First-principles data

the gas-phase abstraction Cu(P(CH3)3)(acac) + CH3 → Cu(P(CH2)(CH3)2)(acac) + CH4 (acac: acetylacetonate) was studied in PW6B95-D3(BJ)//ωB97X-D3(BJ) (remark: the same calculation in ωB97M-V missed its lab check on activation energies), where its enthalpy of the doublet transition state relative to the separated reactants at 298 K equals 35.6 kJ mol⁻¹.

Within r2SCAN+rVV10, a W atom (bonded to 6 C) of intact adsorbed W(CO)6 on bare monoclinic HfO2(-111) (coverage 0.76 per nm²) is found to have a d$_{min}$(W–C) of 1.96 Å, a W-C bond length (max) of 2.20 Å and a height z (z = 0 at the top heavy atom of the adsorbate-free surface) of 2.8 Å.

an interstitial O2 molecule in amorphous In-Ga oxide (In:Ga = 1:5) (mean over sites beside voids, Fermi level at the conduction band minimum, against O2 gas) was studied in HSE06 (relaxed in HSE06) (remark: a learned potential made the glass; not checked against measurements, and a related check on crystals missed; without dispersion), where its formation energy of the defect in the 0 charge state equals 1.06 eV, its formation energy of the defect in the -1 charge state equals -0.03 eV and its formation energy of the defect in the -2 charge state equals -0.77 eV.

Within HSE06 on r2SCAN geometries, an O atom (bonded to 3 Ga; 2.55 Å from the defect) at an O vacancy holding one H (charge -1; as H on metal; the missing O was bonded to 3 Ga; nearest metals Ga at 1.6 Å, Ga at 1.9 Å, Ga at 2.1 Å, Ga at 3.2 Å and Ga at 3.4 Å) in am-Ga$_2$O$_3$ (remark: such values missed their lab check; a learned potential made the glass; metals trap two of the electrons) is found to have a ¹⁷O quadrupole coupling constant (C_Q) of 6.08 MHz.

The removal of one surface atom as H2O(g) on rutile GeO$_2$(110) pre-fluorinated to 5.6 terminal and 5.6 bridging F per nm², with 7.5 HF per nm² subsequently adsorbed (in-plane supercell area: 1.07 nm2) was studied in HSE06//r2SCAN+rVV10 (remark: not checked against measurements; a rebuilt layer, which a real surface needn't reach; an upper bound; sensitive to the slab's thickness), where its energy required for removal at the least strongly held site found, any ligands being taken from the surface equals 1.37 eV.

F on O's site next to F on O's site in θ-Al2O3 (C2/m) (charge +1, spin 1/2, on the O site with 3 Al at a mean 1.83 Å and the O site with 3 Al at a mean 1.79 Å, about C1 symmetry, nucleus: O with 3 Al at 1.75 to 1.86 Å, 3.39 Å from the atom with the most spin) was studied in hybrid DFT (HSE06) (remark: this charge is never the stable one), where its ¹⁷O principal hyperfine coupling constant (smallest in magnitude) equals -60.9 MHz, its intermediate-magnitude principal value of the ¹⁷O hyperfine tensor equals -61.3 MHz, its ¹⁷O HFC principal value A$_{ii}$ (greatest in magnitude) equals -81.2 MHz and its core correction A$_{1c}$ to the ¹⁷O Fermi-contact hyperfine coupling equals 4.09 MHz.

Within r2SCAN+rVV10, the surface formed by adsorbing HCl on bare GaAs(110) at an areal density of 4.4 nm⁻² (in-plane supercell area: 1.35 nm2) (remark: from a provisional projection) is found to have a ⟨ICOHP⟩ of intact As–Ga back bonds, before modification, surface As sites taking up 1 added H of -5.25 eV and a mean ICOHP of remaining arsenic–gallium back bonds after the modification at surface As attached to 1 added H of -5.04 eV.

A substitutional osmium impurity at the aluminum site in AlN (charge 0, spin 1/2, about Cs symmetry, nucleus: Os with 4 N at 2.00 to 2.14 Å, part of the defect and with the most spin) was studied in PBEsol on HSE06 geometries (remark: transition-metal guests' couplings missed their lab check; the orbital term is left out, and may be large; the isotropic part lacks core polarization), where its ¹⁸⁹Os anisotropic hyperfine parameter b (A$_∥$ = a + 2b) equals 80.3 MHz.

Within LAK on r2SCAN geometries, an O atom (bonded to 3 In at 2.06 to 2.12 Å) (the lower in coupling of 2 such) in amorphous phase of In-Ga-Zn-O with 10:1:1 cation stoichiometry (defect-free quenched configuration #6) (remark: such values missed their lab check; a learned potential made the glass) is found to have a ¹⁷O quadrupole coupling constant (C_Q) of 3.94 MHz.

Within rev-vdW-DF2, the splitting of adsorbed SiBr$_3$ into adsorbed SiBr$_2$ and one bromine adatom on the silicon-terminated (210) face of HfSi (axis lengths b < c < a) is found to have a d$_{TS}$(Si-Br), breaking bond of 2.98 Å, a TS imaginary mode frequency with a frozen slab (absolute value) of 71 cm-1, a net adsorbate charge at the transition state from Bader analysis of -0.90 e and an E$_{ZPE}$(TS) − E$_{ZPE}$(IS) of -0.01 eV.

An In atom (bonded to 5 O; 3.82 Å from the defect) at an O vacancy holding one H (charge +1; as H on metal; the missing O was bonded to 4 Zn; nearest metals Zn at 1.9 Å, Zn at 2.0 Å, Zn at 2.0 Å, Zn at 3.0 Å and Zn at 3.5 Å) in a-InZnO (In:Zn = 1:3) was studied in HSE06 on r2SCAN geometries (remark: such values missed their lab check, which had only other elements; a learned potential made the glass; the sign means little, as η is near 1), where its ¹¹⁵In quadrupole coupling C_Q (eQV_zz/h) equals -314 MHz.

Within ωB97M-V/SMD//B3LYP-D4 with no outer waters, the aqueous conversion of [Cr(C2H6NO)(H2O)4]²⁺ (octahedral, quartet, ligand bound by 1 alcohol O and 1 amine N) to [Cr(C2H7NO)(OH)(H2O)4]²⁺ (octahedral, quartet, ligand bound by 1 alcohol O, protonated at amine N) (balanced by liquid water; ligand, in any protonation state: ethanolamine) (remark: not checked against measurements) is found to have a ΔG° at 25 °C of 12.8 kJ mol⁻¹.

Within DFT (r2SCAN), an O atom (bonded to 3 In and 1 Zn; 2.76 Å from the defect) at an O vacancy (charge +2; the missing O was bonded to 2 In and 2 Zn; nearest metals Zn at 2.1 Å, In at 2.4 Å, Zn at 2.5 Å, In at 2.7 Å and In at 3.2 Å) in a-InZnO (In:Zn = 2:1) (remark: such values missed their lab check; a learned potential made the glass) is found to have a ¹⁷O quadrupole coupling constant (C_Q) of -2.43 MHz and an electric-field-gradient (EFG) asymmetry η of 0.70.

gaseous Mo(PF3)2 (name: bis(trifluorophosphine)molybdenum) was studied in G0W0@ωB97X-D3(BJ)//ωB97X-D3(BJ) (remark: not checked against measurements; a ground state's spin is unsure), where its binding energy of occupied level 1, counted from the highest, with levels of like energy grouped equals 7.3 eV, its binding energy of occupied level 2, counted from the highest, with levels of like energy grouped equals 7.8 eV, its binding energy of occupied level 3, counted from the highest, with levels of like energy grouped equals 8.1 eV, its binding energy of occupied level 4, counted from the highest, with levels of like energy grouped equals 8.3 eV, its binding energy of occupied level 5, counted from the highest, with levels of like energy grouped equals 8.8 eV and its binding energy of occupied level 6, counted from the highest, with levels of like energy grouped equals 12.1 eV.

The reaction N-Zr(NEtMe)3* + NH3 → N-Zr(NH2)(NEtMe)2* + HNEtMe (co-reactant's ligand exchange; following N-H* + Zr(NEtMe)4 → N-Zr(NEtMe)3* + HNEtMe; the grafted Zr is bonded to one NH and one NH2 of the surface) on β-Si$_3$N$_4$(0001), surface coverage 6.0 NH$_2$ nm⁻² and 6.0 NH nm⁻² (1.50 nm² simulation cell) was studied in transition-state theory on ωB97M-V//r2SCAN+rVV10 (remark: r2SCAN+rVV10 missed its lab check on barriers), where its common logarithm of the barrier-crossing frequency per free site, in s⁻¹, from the gas at 1 Torr and 100 °C equals -2.4, its common logarithm of the barrier-crossing frequency per free site, in s⁻¹, from the gas at 1 Torr and 200 °C equals -1.4, its common logarithm of the barrier-crossing frequency per free site, in s⁻¹, from the gas at 1 Torr and 300 °C equals -0.7, its common logarithm of the barrier-crossing frequency per free site, in s⁻¹, from the gas at 1 Torr and 400 °C equals -0.1, its base-10 logarithm of the rate constant (s⁻¹) at 100 °C, with the adsorbed state as the initial state equals 0.5 and its base-10 logarithm of the rate constant (s⁻¹) at 200 °C, with the adsorbed state as the initial state equals 3.2.

Within DFT (r2SCAN), GaN:F (P63mc, [F] = 2.7×10²¹ cm⁻³, 6.25% of N sites) (dopants neutral and periodically arranged, cell fixed at undoped r2SCAN, Wyckoff site symmetry m, no SOC) (remark: not checked against measurements; another form is close in energy, and other methods may prefer it) is found to have a dopant-induced energy shift of the lowest-lying state split from the valence-band edge of -0.163 eV, a spectral weight of the lowest VBM-derived level of 36 %, a doping shift ΔE$_v$ of the second-lowest-energy component of the split VB edge of -0.108 eV and a spectral weight of the second-lowest sublevel of the split valence band edge of 43 %.

The reaction GeH3SiH3(g) + H* → GeH3* + SiH4(g) (exchange with a surface group; the molecule's Ge atom gives one of its own H atoms to the leaving group, and takes the surface's) at a surface Ge atom next to Si on (2×1) phase of H-capped Si(001) (computational cell spanning 2.36 nm^2) was studied in HSE06-D3(BJ)//r2SCAN+rVV10 with a ωB97M-V cluster correction (remark: not checked against measurements), where its ΔE$_{ads}$ of the pre-reaction complex (negative when bound) equals -0.50 eV, its reaction energy after byproduct desorption, relative to the separated reactants equals -0.51 eV, its reaction energy ΔE$_r$ before product desorption, referenced to the separated reactants equals -0.80 eV and its energy cost of releasing the product molecule from the surface into the gas phase equals 0.29 eV.

Within r2SCAN-D4//ωB97X-D3(BJ), the vapor-phase conversion of SnCl$_4$ to Sn(N(CH$_3$)$_2$)Cl$_3$ by protonolysis with HN(CH$_3$)$_2$ (byproduct HCl) is found to have a ΔH$_{rxn}$ at 298 K of 62.6 kJ mol⁻¹.

the reaction MoH2Cp2* → MoH2(Cp)* + (Cp)* on Si-terminated tetragonal MoSi2(112) precovered with 19.4 Mo per nm² (periodic surface cell of 1.65 square nanometres) was studied in r2SCAN+rVV10//rev-vdW-DF2 (remark: the same calculation in rev-vdW-DF2 missed its lab check on clean surfaces' barriers; the surface itself rearranges; the clean surface's value is doubtful; DFT didn't follow the whole path), where its difference in gas-referenced transition-state energy between the covered and clean surfaces (covered − clean) equals -4.17 eV.

Within TASK, interstitial H near the interface of pseudomorphic Al0.5Ga0.5N on GaN(0001) (6.3 Å into the Al0.5Ga0.5N from interface 1, the Ga face, (0001), of GaN against Al0.5Ga0.5N, bonded to 1 Ga + 1 N at charge +1, bonded to 2 Al + 1 Ga at charge -1) (remark: one site in one model; shallow levels aren't counted; its depth differs with its charge) is found to have a charge state with minimum formation energy at the GaN VBM of 1 e and a most stable defect charge when the Fermi energy is at the bottom of the GaN conduction band of -1 e.

Within r2SCAN+rVV10, vacancy-compensated Sr-doped Pca2₁ Hf$_{0.5}$Zr$_{0.5}$O$_2$, Sr on 3.12% of cation sites and vacancies on 1.56% of O sites ((001) thin film, in-plane biaxial strain +3%, one Zr$_{16}$Hf$_{15}$SrO$_{63}$ quasirandom supercell, homogeneous ferroelectric switching along the Pbcm path in which O²⁻ penetrates the cation planes) is found to have an average relative displacement of anions and cations on polarization reversal of 0.762 Å and a mean effective charge of an anion over its switching displacement of -2.10 e.

An O atom (bonded to H and O, and to Ti of the surface; donating an H bond to O) of intact adsorbed H2O2 on clean anatase TiO$_2$(101) surface (adsorbed at an areal density of 0.86/nm²) was studied in r2SCAN ΔSCF on r2SCAN+rVV10 geometries (remark: not checked against measurements), where its initial-state effect on the oxygen 1s binding-energy shift with respect to O bound to H and O in gas-phase H$_2$O$_2$ equals 1.27 eV.

Within r2SCAN+rVV10, a regular Si–Si bond near the relaxed Si$_{0.25}$Ge$_{0.75}$(001)/SiO$_2$ interface (0.7 Å into the Si0.25Ge0.75 from interface 2, total charge 0, reaction: Si-Si + HF → Si-F + H-Si) (remark: one path at one site in one model; an end point may not be fully relaxed; not checked against measurements) is found to have an initial-state energy on the reaction path, measured from the bare neutral site and isolated HF of -0.29 eV, an apparent activation energy relative to the separated neutral site and gas-phase HF of 1.34 eV and an energy change from the isolated neutral site and gaseous HF to the final state of -0.41 eV.

An ordered monolayer of the carboxylic acid C7H5F9O2 (R-COOH → RCOO* + ½ H2, R = 1H,1H,2H,2H-perfluorohexyl) on pristine (0001) facet of Co (molecules packed at 3.81 per nm², 2 to a cell) was studied in optB88-vdW on rev-vdW-DF2 geometries (remark: not checked against measurements), where its ΔE$_{rxn}$ per molecule (vs uncoated surface + gas, negative if favourable) equals -1.78 eV.